Computed values

At the r2SCAN meta-GGA level, the (107) surface of Ta2Nb3 (I4/mmm) shows a work function of 4.30 eV.